Q: What does r2SCAN-D4/SMD//B3LYP-D4 with 12 explicit outer waters give for the reaction [Ni(H₂O)₆]²⁺ + C₇H₆N₂ ⇌ [Ni(C₇H₆N₂)(H₂O)₅]²⁺ + H₂O in aqueous solution (ligand, in any protonation state: benzimidazole) (remark: the same calculation in ωB97M-V/SMD missed its lab check; the method's mean absolute error on like measurements is 1.9 log units)?
A: The log10 of the stability constant at 25 °C is 4.4.

Task: estimate the r2SCAN+rVV10 result for the reaction P-O + H2O → P-OH + H-O of one molecule with one P-O bond in BPSG oxide with atomic ratios B/Si = 3/14 and P/Si = 2/14 (simulation cell Si₂₈B₆P₄O₇₅) (at one 1.58 Å bond picked for a low product, with the attacked P bonded to 4 O, and the leaving O to 1 P and 1 Si at an angle of 122° to the bond) (remark: barely checked against measurements; the glass is a bond-switching model; other bonds change too; probably about 0.2 eV too low, to judge by coupled cluster on molecules).
Answer: transition-state energy relative to the gas-phase molecule and pristine glass 1.20 eV and energy barrier relative to the most stable pre-reaction complex at the bond 1.82 eV

Q: What does LAK + Landauer transport give for the hcp Ru(0001) / 3 atomic planes of Ta-terminated rock-salt TaN(111) / CsCl-type RuAl(110) junction (listed from the bottom up, matched at 21:16:11 surface cells, strained by up to 2.7%, each crystal's close-packed rows turned from the last one's by 11° then 11°) (remark: the same calculation in r2SCAN missed its lab check on sharp joins of pure metals; an idealized interface)?
A: The RA product is 1.98 fΩ m², the average reflection probability R for electrons incident from the lower Ru side is 77.5 %, the ⟨R⟩ from the top RuAl side is 72.0 % and the Landauer conductance per unit area is 0.3778 ×10¹⁵ S/m².

Task: estimate the binary-encounter-Bethe (BEB) theory on Hartree-Fock orbitals with an ωB97M-V threshold result for gaseous Sb(vinyl) (name: vinylantimony) (remark: not checked against measurements).
Answer: 8 eV total electron ionisation (EI) cross-section 0.0313 Å², 10 eV total electron ionisation (EI) cross-section 0.632 Å², 12 eV total electron ionisation (EI) cross-section 1.60 Å², 15 eV total electron ionisation (EI) cross-section 3.13 Å², 20 eV total electron ionisation (EI) cross-section 5.31 Å² and 30 eV total electron ionisation (EI) cross-section 8.05 Å²

Task: estimate the DFT (PBEsol) result for LaPtSn intermetallic (space group P-62m) (r2SCAN structure).
Answer: G/A (ballistic) across (0001) 0.231 ×10¹⁵ S/m², G/A (ballistic) across (10-10) 0.117 ×10¹⁵ S/m², G/A (ballistic) across (11-20) 0.120 ×10¹⁵ S/m² and G/A (ballistic) across (10-11) 0.215 ×10¹⁵ S/m²

Q: What does HSE06 hybrid DFT give for a tantalum interstitial defect (Taᵢ) in Si (charge +1, spin 1, about C3v symmetry, nucleus: Si with 4 Si at 2.33 to 2.44 Å and 1 Ta at 2.49 Å, 2.49 Å from the atom with the most spin, mean of 3 alike) (remark: the ground state is unsure; sensitive to the k-mesh)?
A: The spin density integrated over the atom's Voronoi cell is 0.052 electrons, the local s-channel spin population (PAW-sphere projection) is -0.003 electrons, the atomic p spin population ρ_p (PAW sphere) is -0.007 electrons and the d-orbital spin population in the atom's PAW sphere is 0.015 electrons.

Task: estimate the r2SCAN with semicore states result for an O atom (bonded to 1 In and 2 Ga at 1.83 to 2.24 Å) in amorphous InGaZnO4 (defect-free, quenched sample 8) (remark: such values missed their lab check; a learned potential made the glass).
Answer: ¹⁷O quadrupolar coupling constant C_Q 4.68 MHz

Task: estimate the scalar-relativistic CCSD(T) result for a neutral V atom interacting with a neutral Cd atom in vacuum (lowest electronic state found, relative to the separate atoms) (remark: not checked against measurements).
Answer: interatomic potential energy U(r) at r = 1.3 Å 42.21 eV, interatomic potential energy U(r) at r = 1.4 Å 28.58 eV, interatomic potential energy U(r) at r = 1.5 Å 19.47 eV, interatomic potential energy U(r) at r = 1.6 Å 13.37 eV, interatomic potential energy U(r) at r = 1.8 Å 6.370 eV and interatomic potential energy U(r) at r = 2 Å 2.989 eV

Task: estimate the CCSD(T)//ωB97X-D3(BJ) result for the gas-phase reaction e + LuBr → Br⁺ + Lu + 2e (remark: not checked against measurements; includes a large, rough spin-orbit shift; an atom's spin-orbit lowering may be too small).
Answer: thermochemical onset at 0 K 16.61 eV

Task: estimate the ωB97M-V//ωB97X-D3(BJ) result for the gas-phase dissociative electron attachment e⁻ + Zr(NHMe)(OMe)3 → Zr(NHMe)(OMe)2 + OCH3⁻ (remark: not checked against measurements).
Answer: thermochemical onset at 0 K 3.35 eV

Task: estimate the ωB97X-D3(BJ) result for gaseous SeEt2⁻ (doublet, in loosely held pieces, anion of: diethylselenium) (remark: the ion is at best metastable).
Answer: charge on the Se atom from Hirshfeld population analysis (HPA) -0.64 e and integrated spin density on the Se atom (Hirshfeld partitioning) 0.00

Q: What does HSE06 hybrid DFT give for an O vacancy with added F near the interface of amorphous HfO2 on amorphous In3GaZn2O8 (0.0 Å into the amorphous HfO2 from interface 2) (remark: one site in one model; includes a wider rearrangement of the stack; a lower structure may be missing; not checked against measurements)?
A: The E_b (positive if bound) vs. interstitial F 5.7 Å into amorphous HfO₂, E_F at the valence band maximum of amorphous In₃GaZn₂O₈ is -1.04 eV, the fluorine binding energy with respect to interstitial F 5.7 Å into amorphous HfO₂ (positive = bound), Fermi level in the middle of the amorphous In₃GaZn₂O₈ band gap is 1.22 eV and the F dissociation energy to interstitial F 5.7 Å into a-HfO₂, E_F at the CBM of a-In₃GaZn₂O₈ is 1.31 eV.

Q: What does r2SCAN meta-GGA give for an O atom (bonded to 3 In and 1 Zn; 3.82 Å from the defect) at interstitial H (charge -1; as a hydroxyl; nearest metals Ga at 2.4 Å, Zn at 2.5 Å, Ga at 2.8 Å, Ga at 2.9 Å and In at 3.0 Å) in amorphous In-Ga-Zn oxide (In:Ga:Zn = 4:2:3) (remark: not checked against measurements; a learned potential made the glass; it may ionize in a larger cell; metals trap two of the electrons, and in HSE06 such forms are almost never as stable as charge +1; includes a lasting rearrangement of the glass; without the cell's charged background, about 0.2 eV higher per unit of positive charge; with the core hole its sign may differ)?
A: The O 1s binding energy shift in the initial-state approximation, relative to the O mean in the pristine film is 0.43 eV and the initial-state O 1s core-level shift (CLS) from the same atom's binding energy in the pristine structure is -0.07 eV.

Task: estimate the r2SCAN-D4//ωB97X-D3(BJ) result for gaseous Me2O (name: dimethyl ether) (remark: this method's mean absolute error is over its lab check's limit).
Answer: IP_vert 9.78 eV

Task: estimate the CCSD(T)//ωB97X-D3(BJ) result for the gas-phase dissociative electron attachment e⁻ + SeMe(vinyl) → Se(vinyl) + CH3⁻ (remark: not checked against measurements).
Answer: thermochemical onset at 0 K 2.55 eV

Task: estimate the LAK on r2SCAN geometries result for an In atom (bonded to 5 O; 3.67 Å from the defect) at an O vacancy (charge +2; the missing O was bonded to 1 Ga and 3 Zn; nearest metals Zn at 2.2 Å, Zn at 2.4 Å, Ga at 2.7 Å, Zn at 2.9 Å and In at 3.5 Å) in amorphous In-Ga-Zn-O (In:Ga:Zn = 1:2:1) (remark: such values missed their lab check, which had only other elements; a learned potential made the glass).
Answer: QCC C_Q for In-115 -134 MHz

Task: estimate the rev-vdW-DF2 result for the nickel silicide Ni₃Si₂ (space group Cmcm).
Answer: relative energy of a competing Pnma phase (this structure = 0) 0.036 eV per atom

Q: What does B2GP-PLYP-D3(BJ)//ωB97X-D3(BJ) give for the gas-phase dissociative ionization e⁻ + RhCp(OH2) → Rh(OH2)⁺ + Cp + 2 e⁻ (remark: not checked against measurements; a structure keeps a stray imaginary mode)?
A: The thermochemical onset at 0 K is 9.72 eV.

Task: estimate the rev-vdW-DF2 result for C₂H₅(a) → CH₃(a) + CH₂(a) on the molybdenum (110) surface (remark: not checked against measurements).
Answer: energy change of the surface reaction, each species adsorbed on its own -0.38 eV

Task: estimate the HSE06 on r2SCAN geometries result for an In atom (with a share of the trapped electrons; neighbours O at 2.11, 2.13 and 2.21 Å; nearest metal In at 2.93 Å; 2.74 Å from the defect) at interstitial H (charge -1; as a hydroxyl; nearest metals Ga at 2.5 Å, Ga at 2.6 Å, In at 2.7 Å, In at 2.7 Å and In at 2.8 Å) in amorphous In-Ga-Zn oxide (In:Ga:Zn = 2:1:1) (remark: such values missed their lab check, which had only other elements; a learned potential made the glass; metals trap two of the electrons, and in HSE06 such forms are almost never as stable as charge +1; includes a lasting rearrangement of the glass).
Answer: QCC C_Q for In-115 -294 MHz and η (EFG) 0.72

Q: What does r2SCAN meta-GGA give for a threefold-coordinated Si atom with one dangling bond and three C neighbours, near the interface between SiO₂ and 4H-SiC(11-20) (0.8 Å into the 4H-SiC from interface 1, Fermi level at the VBM of 4H-SiC, against H2 molecules) (remark: one site in one model; not checked against measurements)?
A: The formation energy starting from the H-saturated site, charge state q = +1 is 0.45 eV, the formation energy starting from the H-saturated site, charge state q = 0 is 1.57 eV and the formation energy starting from the H-saturated site, charge state q = -1 is 3.99 eV.

Q: What does rev-vdW-DF2 give for gaseous CrO2F2 (from the crystal with space group P21/c, 4 formula units per primitive cell) (remark: the crystal's bond lengths may be wrong, to judge by measurements)?
A: The μ is 0.20 D and the lowest harmonic vibrational frequency is 217 cm⁻¹.

Task: estimate the HSE06 + transition-state theory with a kT/h prefactor result for vacant O site near the boundary between non-crystalline Al₂O₃ and non-crystalline InGaZn₄O₇ (2.1 Å into the amorphous Al2O3 from interface 2, total charge +2, reaction: H in the O vacancy + H on a nearby anion → the vacancy + H2) (remark: one path at one site in one model; not checked against measurements).
Answer: log₁₀ of the forward reaction rate (s⁻¹) including zero-point energy at 125 °C -3.5 and log₁₀ of the forward reaction rate (s⁻¹) including zero-point energy at 400 °C 3.4

Task: estimate the r2SCAN+rVV10 result for the reaction H* + H* → H2(g) (recombinative desorption) at two neighbouring atoms of a step's edge (Ge-H and Ge-H) on H-covered Si(001)-2×1 with unrebonded SB steps (4.73 nm² cell) (remark: this method missed its lab check on barriers; a spin crossing wasn't calculated; a state with two lone dangling bonds may have a lower, spin-polarized form).
Answer: E_a 1.90 eV and reverse barrier height with respect to the products in their adsorbed state 0.02 eV

Task: estimate the PBE0-D3(BJ)//ωB97X-D3(BJ) result for the gas-phase dissociation ZnMe(OSiH3) → ZnMe + SiH3O (remark: not checked against measurements).
Answer: bond dissociation energy at 0 K 4.49 eV

Task: estimate the r2SCAN meta-GGA result for an H on metal at interstitial H (charge -1) in amorphous In-Ga-Zn-O (In:Ga:Zn = 2:2:1) (remark: such values missed their lab check, which had only other elements; a learned potential made the glass; some sites aren't minima in HSE06; some sites include a lasting rearrangement of the glass; most sites probably have a lower form).
Answer: arithmetic mean of the ²H C_Q magnitudes at 32 sites 0.055 MHz, unsigned quadrupolar coupling C_Q of the ²H nucleus, lowest value among 32 sites 0.014 MHz, highest absolute value of C_Q(²H) across 32 sites 0.086 MHz, 1σ scatter of absolute ²H C_Q values over 32 sites 0.017 MHz, size of the quadrupole coupling C_Q of ²H (mean over the 4 sites where it's bonded to 1 Ga) 0.075 MHz and size of the quadrupole coupling C_Q of ²H (mean over the 3 sites where it's bonded to 1 Ga and 1 Zn) 0.057 MHz

Task: estimate the optB88-vdW//rev-vdW-DF2 result for SiH₂OC(CF₃)(CHC(CF₃)(O))_ad → hfac_ad + SiH₂_ad at the copper (111) surface (hfac: hexafluoroacetylacetonate) (remark: not checked against measurements).
Answer: energy change of the surface reaction, each species adsorbed on its own 0.65 eV

Task: estimate the LDA on PBEsol geometries result for N atoms randomly occupying interstitial sites in RuAl intermetallic (space group Pm-3m) (11.8 per 100 lattice sites).
Answer: density of states at the Fermi level 0.41 states/(eV atom)

Q: What does rev-vdW-DF2 give for substitutional Ti at a lattice site 0.8 Å below the stepped Ru(10-15) surface (remark: this method missed its lab check on pure metals)?
A: The substitution energy of Ti for Ru relative to bulk Ti and bulk Ru is -1.65 eV and the energy of the impurity at this site relative to the same kind of site 3.9 Å deep (negative means more stable here) is -0.43 eV.

Q: What does r2SCAN + Boltzmann transport with a constant mean free path give for CuSe (space group Cmcm) (r2SCAN structure, axes a < b < c) (remark: this method missed its lab check; a component's sign depends on the scattering that is assumed; so anisotropic that a polycrystal's value can lie far from the mean)?
A: The low-field ordinary Hall constant at 295 K for a field applied along the a direction (positive if hole-like) is 1.37 ×10⁻¹⁰ m³/C, the ordinary R_H (B ∥ b, B → 0, 295 K) is 7.90 ×10⁻¹⁰ m³/C, the ordinary part of the weak-field Hall coefficient at 295 K for H//c (R_H < 0 if electron-like) is 7.67 ×10⁻¹⁰ m³/C and the directionally averaged low-field Hall coefficient R_0 at T = 295 K is 5.65 ×10⁻¹⁰ m³/C.

Q: What does CCSD(T)//ωB97X-D3(BJ) give for gaseous AsF5 (name: arsenic pentafluoride)?
A: The IP_vert is 15.74 eV.

Task: estimate the HISS + transition-state theory with a kT/h prefactor result for non-defect In-O bond near the interface of a-InGaZn₄O₇ covered by a-HfO₂ (0.7 Å into the amorphous InGaZn4O7 from interface 2, total charge 0, reaction: In-O + H2 → In-H + H-O) (remark: one path at one site in one model; not checked against measurements).
Answer: log₁₀ of the forward reaction rate (s⁻¹) including zero-point energy at 125 °C -6.6, log₁₀ of the forward reaction rate (s⁻¹) including zero-point energy at 400 °C 1.6, zero-point-corrected log10 of the reverse reaction rate in s⁻¹ at 125 °C -5.5 and zero-point-corrected log10 of the reverse reaction rate in s⁻¹ at 400 °C 2.3